Calculated properties

## Li2Sn2O5 (space group Ccc2)
rigid-ion Morse (force field) results
remark: without LO-TO splitting
maximum zone-center phonon frequency (no LO-TO splitting): 878 cm⁻¹

## Pt5S7Se3 (space group P3m1), P3m1 order with 10% unlike pairs
rev-vdW-DF2 results
ρ_calc: 8.404 g cm⁻³
nearest-neighbor distance averaged over all atoms: 2.442 Å
cell length a: 3.638 Å
lattice parameter c: 24.77 Å

## mercury(II) sulfide (space group P63mc), at p = 12 GPa
DFT-PBEsol results
theoretical energy band gap: 0.00 eV
expt.: HgS (red HgS, P3121) at ambient pressure: band gap = 2.1 eV

## GeSi3C3Sn (space group R3m)
DFT-PBE results
remark: doubtful: it includes the strain energy of another functional's geometry
formation enthalpy: 0.39 eV/atom

## Zr2TiNbC2Si2 (space group Pmm2), +1.6% (010) biaxial strain, out-of-plane dimension fixed
DFT-r2SCAN results
nearest-neighbor distance averaged over all atoms: 2.305 Å
shortest C nearest-neighbour distance: 2.157 Å
longest C–neighbour distance in the first coordination sphere: 2.419 Å

## CoPt2Fe (space group R-3m)
PET-OMat-S (machine-learned potential) results
elastic stiffness c44: 74.71 GPa
Poisson's ratio (Voigt–Reuss–Hill average): 0.284
polycrystalline P-wave velocity: 4.471 km/s
transverse elastic wave velocity in the polycrystal: 2.455 km/s
Debye temperature from elastic constants: 339.5 K

## InGa3Se4 (space group P3m1)
rVV10 results
elastic stiffness c44: 9.79 GPa
Poisson's ratio (Voigt–Reuss–Hill average): 0.265

## Ge3Si3N8 (space group Pm), -2% equibiaxial strain in (001)
PBE+D3(BJ) results
theoretical minimum direct band gap: 3.144 eV

## Ag6ZnIn (space group P4/mmm)
DFT (LDA) results
remark: doubtful: it includes the strain energy of another functional's geometry
formation enthalpy: 0.00 eV/atom

## InBSb2 (space group Cm)
AM05 results
density of electronic states g(E) within roughly 0.2 eV on either side of the Fermi level: 0.404 states/eV per atom

## ZrWTi2N4 (space group P-3m1)
PET-OMat-S (machine-learned potential) results
polycrystalline shear modulus in the Voigt-Reuss-Hill approximation: 150.9 GPa
E_VRH: 380.4 GPa
elastic stiffness c11: 424.6 GPa
elastic stiffness c12: 125.8 GPa
elastic stiffness c13: 194.0 GPa
elastic stiffness c33: 543.3 GPa

## Mn3Tl2Te6O18 (space group P-1)
PBE+U results
volume: 16.5 Å³/atom

## In4Al4P4Sb3As (space group R3m)
DFT-PBE results
remark: without LO-TO splitting
maximum zone-center phonon frequency (no LO-TO splitting): 405 cm⁻¹

## LaIBr (space group P-3m1), P-3m1 configuration, 25% heteroatomic pairs
optB88-vdW results
remark: doubtful: it includes the strain energy of another functional's geometry
formation enthalpy: -1.93 eV/atom

## HgZnSe2 (space group R3m)
Stillinger-Weber (force field) results
volume: 25.3 Å³/atom

## In2GaAlP4 (space group Pmm2)
PET-OMAD-S (machine-learned potential) results
formation enthalpy: -0.33 eV/atom